Simulation summary

[LDA] tetragonal Ba2NbTiO6 (P4/mmm, No. 123): volume = 13 Å³/atom
[PBE] tetragonal Mg2CdAsCl3 (P4/mmm, No. 123): elastic constant C44 = 25.60 GPa
[PET-OMAD-S+D3(BJ) (machine-learned potential)] hexagonal KLiS (P6_3/mmc, No. 194): elastic constant C44 = 24.82 GPa, Poisson's ratio (Hill average) = 0.204, longitudinal speed of sound in a polycrystal = 5.583 km/s, transverse speed of sound in a polycrystal = 3.405 km/s, elastic Debye temperature = 407.3 K
[PET-MAD-S 1.6 (machine-learned potential)] trigonal Ca2AsCl (P3m1, No. 156): elastic constant C44 = 2.98 GPa, Poisson's ratio (Hill average) = 0.377